{"compound": "NaSrCuF6", "space_group": "P312", "system": "neutral Na interstitial, 27-atom cell, from the pure elements", "method": "PET-OMat-S (machine-learned potential)", "energy of formation [eV]": -3.7}
{"compound": "monoclinic CuHgInTe3", "space_group": "Cm", "system": "point defect Cu(i)⁰, 36-atom cell, chemical potentials of the pure elements", "method": "HSE06", "remark": "doubtful: it includes the strain energy of another functional's geometry", "energy of formation [eV]": 1.4}
{"compound": "monoclinic MgCu9Sn2", "space_group": "C2/m", "system": "point defect V(Cu)⁰ (site 3 of 3), 36-atom cell, chemical potentials of the pure elements", "method": "r2SCAN", "energy of formation [eV]": 0.9}
{"compound": "trigonal Sn4S3Se2Te3", "space_group": "P3m1", "system": "point defect V(Sn)⁰ (site 2 of 4), 36-atom cell, chemical potentials of the pure elements", "method": "r2SCAN+D3(BJ)", "remark": "doubtful: a reported test of magnetic order or of stability may not show what is said of it", "energy of formation [eV]": 0.4}
{"compound": "triclinic In6AlSb7", "space_group": "P1", "system": "point defect V(In)⁰ (site 2 of 6), 28-atom cell, chemical potentials of the pure elements", "method": "PBEsol", "remark": "doubtful", "energy of formation [eV]": 2.3}
{"compound": "NaHF2", "space_group": "Pnnm", "system": "neutral Na vacancy, 32-atom cell, from the pure elements", "method": "r2SCAN", "energy of formation [eV]": 7.8}
{"compound": "Yb2RuH6", "space_group": "Fm-3m", "system": "neutral He interstitial, 36-atom cell, from the pure elements", "method": "PBEsol", "energy of formation [eV]": 1.1}
{"compound": "rhombohedral ZrNb5N6", "space_group": "R32", "system": "point defect V(Zr)⁰, 48-atom cell, chemical potentials of the pure elements", "method": "PBEsol", "energy of formation [eV]": 3.2}
{"compound": "Mg6MnO8", "space_group": "Fm-3m", "system": "neutral O interstitial, 30-atom cell, from the pure elements", "method": "PBEsol", "energy of formation [eV]": 2.2}
{"compound": "tetragonal Ta4Ni5Sn5", "space_group": "I-4", "system": "point defect Ar(i)⁰, 28-atom cell, chemical potentials of the pure elements", "method": "HSE06", "remark": "doubtful: it includes the strain energy of another functional's geometry", "energy of formation [eV]": 4.2}
{"compound": "orthorhombic Ta3W2N5", "space_group": "Amm2", "system": "point defect V(N)⁰ (site 3 of 5), 50-atom cell, chemical potentials of the pure elements", "method": "PET-OMat-S (machine-learned potential)", "energy of formation [eV]": 2.5}
{"compound": "tetragonal Mg3Ag7Ga2", "space_group": "I4/mmm", "system": "point defect V(Ga)⁰, 24-atom cell, chemical potentials of the pure elements", "method": "BLYP", "remark": "doubtful: it includes the strain energy of another functional's geometry", "energy of formation [eV]": 0.3}